{"formula": "ZnMg3S2Se2", "sg": "Fmm2", "xc": "WC", "remark": "doubtful: it includes the strain energy of another functional's geometry", "energy of mixing from Zn2SSe and Mg2SSe in the P-4m2 structure [meV/atom]": 9.559}